crystal, system, functional, remark, result
MoF adsorbed on the Mo(321) surface precovered with 5.4 × 10^14 F atoms/cm², 1.11 nm² of surface per periodic cell, RPBE//rev-vdW-DF2, "the same calculation in rev-vdW-DF2 missed its lab check on clean surfaces; the layer rearranges into a higher form than its reference, and a lower one may exist", "ΔEf (vs. Mo(s), HF(g), H2(g)) -0.23 eV; shift in adsorption energy vs. the clean surface (positive if weaker) 0.84 eV"
CH3C(C)CCH2 on Ru(0001), -, RPBE//rev-vdW-DF2, the same calculation in rev-vdW-DF2 missed its lab check, "E_f (vs. CH4(g), H2(g)) 5.52 eV"
TiCpCl2 adsorbed on Si-terminated TiSi(210) (axes b < c < a), -, r2SCAN+rVV10//rev-vdW-DF2, the same calculation in rev-vdW-DF2 missed its lab check, "E_f (vs. Ti(s), CH4(g), HCl(g), H2(g)) 0.46 eV"
interstitial F in amorphous In-Ga-Zn oxide (In:Ga:Zn = 1:2:1), "at a site where it rests at charge -1 as a fluoride ion, with F bonded to Ga at 2.16 Å, Zn at 2.17 Å, In at 2.31 Å, Fermi level at the conduction band minimum, against ½F2", HISS, a learned potential made the glass; not checked against measurements; one site in one model; includes a lasting rearrangement of the glass, ΔEf (charge -1) -3.68 eV
Ir(PF3) on Ir(111), -, rev-vdW-DF2, this method missed its lab check, "E_f (vs. Ir(s), HF(g), PH3(g), H2(g)) -1.50 eV"
an O vacancy near the interface of SiO2 on Si0.5Ge0.5(001) strained to Si, "0.1 Å into the Si0.5Ge0.5 from interface 2, at a site bonded to 2 Si, Fermi level at the VBM of Si0.5Ge0.5, against O2 molecules", DFT-HSE06, one site in one model; not checked against measurements, "ΔEf, charge state 0 5.25 eV"
Al(CH3)3Br* on Al-terminated Al3Ti(110), -, optB88-vdW//rev-vdW-DF2, the same calculation in rev-vdW-DF2 missed its lab check, "E_f (vs. Al(s), HBr(g), CH4(g), H2(g)) -0.51 eV"
interstitial F in amorphous In-Ga oxide (In:Ga = 1:5), "mean over sites, Fermi level at the conduction band minimum, against ½F2", DFT-HSE06, a learned potential made the glass; not checked against measurements, ΔEf (charge -1) -3.31 eV
F interstitial in an amorphous Ga-Zn mixed oxide (Ga:Zn = 1:2 by moles of metal), "fluoride site in the -1 state, F bound to 2 Zn (2.03, 2.16 Å), EF at the CB edge, ref. ½F2", DFT-HSE06, a learned potential made the glass; not checked against measurements; one site in one model, ΔEf (charge -1) -3.18 eV
H_i near the SiO2/4H-SiC(1-100) interface, "0.1 Å into the 4H-SiC from interface 1, bonded to 1 O at charge +1, bonded to 1 O at charge -1, Fermi level at the VBM of 4H-SiC, against H2 molecules", HISS, one site in one model; not checked against measurements, "ΔEf, charge state 0 0.97 eV"
F-for-O substitution in amorphous In-Zn oxide with 1 In to every 5 Zn, "parent site O, CN = 3: Zn 1.94 Å, In 2.09 Å, In 2.25 Å, Fermi level: CBM, references: ½F2, ½O2", HSE06 (relaxed in HSE06), a learned potential made the glass; not checked against measurements; one site in one model; may include the glass's own relaxation, ΔEf (charge +1) -1.46 eV
O vacancy near the amorphous SiO2/amorphous InGaZnO4 interface (model 2), "mixed In/Zn coordination (2 In, 1 Zn), 1.3 Å inside a-InGaZnO4 from interface 2, EF at the top of the a-InGaZnO4 valence band, μ set by molecular O2", HISS, one site in one model; a lower structure may be missing; not checked against measurements, "ΔEf, charge state +2 -3.02 eV"
adsorbed Mo(NH)(PF3)3 on β-phase Mo2N(001) with a mixed Mo–N termination, -, optB88-vdW//rev-vdW-DF2, "the same calculation in rev-vdW-DF2 missed its lab check; some starts fell apart, so it may be short-lived", "ΔE_form, energy zero set by solid Mo and HF, PH3, NH3 and H2 gases -8.67 eV"
CH3CCHC(CH3)O adsorbate on the Al/Rh-terminated RhAl(110) facet, -, RPBE//rev-vdW-DF2, the same calculation in rev-vdW-DF2 missed its lab check, E_f [CH4(g)/H2O(g)/H2(g) reference] 6.39 eV
c-CCCCHCH on IrAl(110) with mixed Al/Ir termination, -, r2SCAN+rVV10//rev-vdW-DF2, the same calculation in rev-vdW-DF2 missed its lab check, "E_f (vs. CH4(g), H2(g)) 8.59 eV"
N vacancy close to the Si3N4/Al0.25Ga0.75N interface for the two polar orientations of Al0.25Ga0.75N, "Si3N4/Al0.25Ga0.75N interface #2 (N-polar, (000-1)), 3.7 Å on the amorphous Si3N4 side, bonded to 3 Si, EF at the valence-band top of Al0.25Ga0.75N, N2 molecules as reference", DFT-HSE06, one site in one model; includes a wider rearrangement of the stack; not converged with the cell's size; not checked against measurements, "ΔEf, charge state -1 3.45 eV"
adsorbed H atom on the Al-terminated RuAl(100) surface precovered with 20.5 O atoms/nm², 1.07 nm² of surface per periodic cell, optB88-vdW//rev-vdW-DF2, the same calculation in rev-vdW-DF2 missed its lab check on clean surfaces; the surface itself rearranges; an adsorbed state may be short-lived; the layer has a lower arrangement that the search missed; may include a further rebuilding of the surface, energy of formation from H2(g) -0.60 eV; shift in adsorption energy vs. the clean surface (positive if weaker) -0.35 eV
hydrogen adatom on the (0001) face of Ti5Si3 with both silicon and titanium in the terminating layer, -, rev-vdW-DF2, this method missed its lab check; the program warned about an electronic state, energy of formation from H2(g) -1.34 eV
Si vacancy defect near the (001) Si/Si3N4 interface, "Si region, 3.8 Å from interface no. 2, 4 Si in the site's first coordination shell, εF at the Si valence band top, atoms exchanged with elemental Si", HISS, one site in one model; a nearby site is lower; a lower state of another sort isn't counted; includes a wider rearrangement of the stack; not converged with the cell's size; not checked against measurements, "ΔEf, charge state +2 3.69 eV"
atomic titanium on the aluminum-terminated (110) face of γ-TiAl, -, r2SCAN+rVV10//rev-vdW-DF2, the same calculation in rev-vdW-DF2 missed its lab check; the energy of spin polarization is rev-vdW-DF2's; the slab's lower magnetic state isn't used, formation energy with solid elemental Ti as reference 0.61 eV
self-trapped holes (a peroxide at charge +2) in amorphous In2O3, "on atoms within a few Å of an O site at the top of the valence band, originally bonded to In at 2.05 Å, In at 2.07 Å, In at 2.08 Å, Fermi level at the conduction band minimum, against the perfect film", HISS, "a learned potential made the glass; not checked against measurements, and a related check on crystals missed; a single hole may be bound too weakly; one site in one model; includes a lasting rearrangement of the glass", ΔEf (charge +1) 2.01 eV
Al(N(CH3)2)3Cl adsorbed on the Al/Sc-terminated Al3Sc(111) surface, -, rev-vdW-DF2, this method missed its lab check, "ΔE_form, energy zero set by solid Al and CH4, NH3, HCl and H2 gases 1.19 eV"
F interstitial in an amorphous In-Zn mixed oxide (In:Zn = 1:1 by moles of metal), "site of a three-coordinate fluoride anion at charge -1, F bound to two Zn atoms at 2.07 and 2.50 Å and one In at 2.27 Å, Fermi energy at the conduction band edge, with respect to ½F2", DFT-r2SCAN, a learned potential made the glass; not checked against measurements; one site in one model, ΔEf (charge -1) -2.88 eV
N-for-O substitution in amorphous In-Zn oxide with 1 In to every 3 Zn, "O site whose first shell was Zn (1.93, 2.02, 2.03 Å) and In (2.11 Å), electron chemical potential at the CBM, atomic chemical potentials set by ½N2 and ½O2", DD-PBE0, "a learned potential made the glass; not checked against measurements, and a related check on crystals missed; a single hole may be bound too weakly; one site in one model", ΔEf (charge 0) 4.41 eV
CH3C(CH3)OH adsorbed on Ni(111), -, rev-vdW-DF2, this method missed its lab check, E_f [CH4(g)/H2O(g)/H2(g) reference] 2.08 eV
one F atom replacing one O atom in amorphous In-Ga-Zn oxide (In:Ga:Zn atomic ratio 2:2:1), "O position, pre-defect bond distances (Å): 1.93 (Ga), 2.09 (In), 2.15 (Zn), 2.15 (In), EC − EF = 0, ref. ½F2 and ½O2", HISS, a learned potential made the glass; not checked against measurements; one site in one model; includes a lasting rearrangement of the glass, ΔEf (charge -1) -0.08 eV
one N atom replacing one O atom in a-InGaZnO4 cooled at a rate of 270 K ps⁻¹, "O site whose first shell was Zn (1.89, 1.95, 2.10 Å) and In (2.17 Å), electron chemical potential at the CBM, atomic chemical potentials set by ½N2 and ½O2", DD-PBE0, "a learned potential made the glass; not checked against measurements, and a related check on crystals missed; one site in one model", ΔEf (charge +1) 5.79 eV; ΔEf (charge -1) 2.97 eV
SiCl2CH3 adsorbed on Si-terminated PtSi(011) (axes b < a < c), -, rev-vdW-DF2, this method missed its lab check, "reaction energy of formation from gaseous CH4, SiH4, HCl and H2 -2.63 eV"
CH3CHCH adsorbed on Si-terminated NbSi2(10-12), -, rev-vdW-DF2, this method missed its lab check, "E_f (vs. CH4(g), H2(g)) 1.94 eV"
SiH3SiHSiH3 on Si-terminated C54 TiSi2(111) with a preadsorbed bromine density of 8.8 × 10¹⁴ atoms/cm², 1.36 nm² of surface per periodic cell, optB88-vdW//rev-vdW-DF2, "the same calculation in rev-vdW-DF2 missed its lab check on clean surfaces; the surface itself rearranges; the layer rearranges into a higher form than its reference, and a lower one may exist; the layer has a lower arrangement that the search missed; the search may have missed a lower arrangement of the layer; may include a further rebuilding of the surface; the layer is metastable", "E_f (vs. SiH4(g), H2(g)) -0.04 eV; shift in adsorption energy vs. the clean surface (positive if weaker) 0.66 eV"
CH2CHCH* on Si-terminated NiSi2(111), -, rev-vdW-DF2, this method missed its lab check, "E_f (vs. CH4(g), H2(g)) 2.73 eV"
one F atom replacing one O atom in amorphous In-Ga-Zn oxide (In:Ga:Zn atomic ratio 5:1:6), "at an O site with original bond lengths of 1.90 and 1.93 Å (Zn–O) and 2.09 Å (In–O), EF at the CBM, relative to ½F2 and ½O2", HISS, a learned potential made the glass; not checked against measurements; one site in one model; includes a lasting rearrangement of the glass, ΔEf (charge +1) -1.20 eV